{"formula": "ZnGeN2", "sg": "R3m", "case": "neutral O_i, under -0.8% of biaxial strain in the (0001) plane (on the ordered crystal's own axes), 28-atom cell, from the pure elements", "xc": "MACE-MPA-0+D3(BJ) (machine-learned potential)", "ΔEf [eV]": 0.95}
{"formula": "Te", "sg": "Pm-3m", "case": "(001) surface, 16.0 Å film", "xc": "r²SCAN", "N(E) within ~0.2 eV of EF [states/eV per atom]": 0.590}
{"formula": "TlGaSeTe", "sg": "R3m", "case": "sheet, 2 layers", "xc": "LDA", "theoretical band-gap energy [eV]": 0.35}
{"formula": "Ge2Si", "sg": "Cmcm", "case": "(001) surface plane, 16.4 Å film, hydrogen-capped", "xc": "PBE", "slab thickness between the outermost non-H nuclei [angstrom]": 13.92, "closest contact distance among atoms other than hydrogen [angstrom]": 2.381}
{"formula": "damiaoite (PtIn2)", "case": "Al_In, 1 in 16", "xc": "PBEsol", "N(E) within ~0.4 eV of EF [states/eV per atom]": 0.416}
{"formula": "Al2GaNb3N8", "sg": "Pm", "xc": "LDA", "remark": "doubtful: it includes the strain energy of another functional's geometry", "heat of formation [eV atom⁻¹]": -1.09}
{"formula": "MgSn3O4", "sg": "Cm", "case": "sheet, 1 layer", "xc": "r²SCAN+D3(BJ)-ATM", "theoretical band-gap energy [eV]": 0.43}
{"formula": "ordered NiGe0.5Si0.5", "sg": "Pmm2", "case": "(110) surface plane, 6.9 Å film", "xc": "PBE", "average nearest-neighbour interatomic distance [angstrom]": 2.357, "distance between the top and bottom atomic planes of the slab [angstrom]": 4.833, "minimum interatomic distance [angstrom]": 2.304}
{"formula": "ordered Ga0.4Al0.6P0.8As0.2", "sg": "R3m", "case": "(11-20) surface plane, 5.8 Å film", "xc": "PET-OMAD-S (machine-learned potential)", "surface energy γ [J/m²]": 0.95}
{"formula": "Co4Ag5Sn3", "sg": "P3m1", "xc": "PBEsol", "N(E) within ~0.4 eV of EF [states/eV per atom]": 0.789, "spin polarisation in the vicinity of the Fermi level [%]": -46.04, "maximum local spin moment [μB]": 1.710}
{"formula": "monoclinic Cr3Te4", "case": "(110) surface plane, 11.2 Å film", "xc": "HSE06", "maximum local spin moment [μB]": 3.544}
{"formula": "Ge3C", "sg": "P-4m2", "case": "B_C, 1 in 8", "xc": "PBEsol", "N(E) within ~0.4 eV of EF [states/eV per atom]": 0.112}
{"formula": "ordered Hf0.5Ti0.5Si1.5Ge0.5", "sg": "Cm", "case": "Mo_Ti (site 1 of 2), 1 in 4", "xc": "r²SCAN", "substitutional energy [eV]": 1.65}
{"formula": "TaW", "sg": "Cmmm", "case": "(010) surface plane, 9.3 Å film", "xc": "vdW-DF-cx", "work function φ [eV]": 4.44}
{"formula": "W2MoSi6", "sg": "C222", "case": "(001) surface plane, 6.6 Å film", "xc": "PBE", "remark": "doubtful: it includes the strain energy of another functional's geometry", "surface energy γ [J/m²]": 2.11}
{"formula": "TaPtS4", "case": "sheet", "xc": "r²SCAN", "frequency of the highest optical mode at Γ in the computed cell [cm⁻¹]": 355.4}
{"formula": "Li2SiMoTe6", "sg": "Cm", "case": "I_Te (site 2 of 5), 1 in 18", "xc": "LDA", "remark": "doubtful", "net magnetic moment of the simulation cell (spin only) [μB]": 0.001, "maximum local spin moment [μB]": 0.000}
{"formula": "V2MnCoSb2", "sg": "R3m", "xc": "PBE", "heat of formation [eV atom⁻¹]": -0.18}
{"formula": "MoSTe", "sg": "R3m", "case": "sheet, 1 layer", "xc": "HSE06@PBE", "theoretical band-gap energy [eV]": 1.68}
{"formula": "NaAlSi", "sg": "P4/nmm", "case": "(100) surface plane, 10.2 Å film", "xc": "AM05", "N(E) within ~0.2 eV of EF [states/eV per atom]": 0.162}
{"formula": "Mn3Pd2Au", "sg": "Cmmm", "case": "(010) surface plane, 18.1 Å film", "xc": "PBE", "N(E) within ~0.2 eV of EF [states/eV per atom]": 0.628, "spin polarisation in the vicinity of the Fermi level [%]": -52.36, "maximum local spin moment [μB]": 4.285}
{"formula": "HfN", "sg": "P63/mmc", "case": "(10-10) surface, 10.8 Å film", "xc": "PBEsol", "surface energy γ [J/m²]": 2.44}
{"formula": "NiAs-type AlAs", "case": "neutral v_As, 72-atom cell", "xc": "r²SCAN", "remark": "doubtful", "N(E) within ~0.4 eV of EF [states/eV per atom]": 0.127}
{"formula": "ordered W0.5Mo0.5N", "sg": "Pmm2", "xc": "PET-OMAD-S (machine-learned potential)", "heat of formation [eV atom⁻¹]": -0.42}
{"formula": "GeSb2Te4", "sg": "R-3m", "case": "(10-11) surface plane, 7.3 Å film", "xc": "PBE", "N(E) within ~0.2 eV of EF [states/eV per atom]": 0.509}
{"formula": "Sb4Se3Te3", "sg": "C2/m", "xc": "r²SCAN+D3(BJ)", "remark": "doubtful: the gap is so narrow that the bands may be crossed or inverted", "theoretical band-gap energy [eV]": 0.14, "expt.": "Sb2Se1.5Te1.5 (alloy): optical gap = 0.09 eV (optical properties)"}
{"formula": "Hf3Ge3N8", "sg": "Imm2", "xc": "HSE06", "theoretical largest energy gap near the Fermi level [eV]": 1.980, "theoretical occupied-unoccupied gap [eV]": 1.980}
{"formula": "PtAgCuZn", "sg": "Pmm2", "case": "(110) surface, 6.7 Å film", "xc": "r²SCAN", "surface energy γ [J/m²]": 1.18}
{"formula": "AlIn", "sg": "R-3m", "case": "Si substituting for In, 1 in 16", "xc": "PBEsol", "remark": "doubtful: the k-mesh, or the interpolation on it, may be too coarse", "N(E) within ~0.4 eV of EF [states/eV per atom]": 0.335}
{"formula": "ordered Zr1.5Hf1.5N4", "sg": "Imm2", "case": "neutral v_Zr (6-fold site), 28-atom cell", "xc": "PBE", "mean outward NN displacement Δr around the defect [angstrom]": 0.210, "maximum displacement of a host atom from its unrelaxed position [angstrom]": 0.219}
{"formula": "GaBAsSb", "sg": "R3m", "case": "(11-20) surface plane, 3.8 Å film", "xc": "PBEsol", "E_vac − E_VBM [eV]": 5.18}
{"formula": "ordered Ga1.5Al0.5AsBi", "sg": "Pm", "xc": "PET-OMat-S (machine-learned potential)", "incompressibility [GPa]": 46}